Calculated properties

r2SCAN+rVV10 predicts that monoclinic TcRb₂I₄Br₂ in C2/m has a density-of-states mass of conduction electrons of 4.3 m0, a 300 K effective density of conduction-band states N_C of 2.3e+20 cm⁻³, an energy separation to the next conduction band of the same spin of 0.01 eV, a m_h* of 0.91 m0, a hole DOS effective mass of 1.5 m0 and an effective density of states in the valence band at 300 K of 4.5e+19 cm⁻³.
r2SCAN gives orthorhombic AgLa in Pnma a spectral position of the reflectivity minimum of 400 nm and a dip reflectivity R_dip of 41 %.
r2SCAN+rVV10 gives monoclinic SnBiBS₄ in P2₁ an average Bader charge of Bi of 1.33 e, an average Bader charge of Sn of 1.10 e, an average Bader charge of B of 1.77 e and an average Bader charge of S of -1.05 e.
r2SCAN predicts that monoclinic Cu₈K₃S₆ in C2/m has an average Bader charge of K of 0.82 e, an average Bader charge of Cu of 0.42 e and an average Bader charge of S of -0.97 e.